DFT results

crystal, case, theory, remark, "highest occupied level of the slab (before the step, relative to vacuum) [eV]", "lowest unoccupied level of the slab (before the step, relative to vacuum) [eV]", "change in the cell's outward dipole (at the transition state, from the surface before the step) [e Å]"
a-SiO2 (4.1 OH/nm²), "reaction O-H* + O-SiMe(OMe)2* → (O)2SiMe(OMe)* + MeOH (later ligand exchange; following O-H* + SiMe(OMe)3 → O-SiMe(OMe)2* + MeOH; the grafted Si is bonded to one O of the surface), lateral cell size 1.45 nm²", r²SCAN+rVV10, one patch of a glass that a learned potential made, -7.55, -1.31, -0.11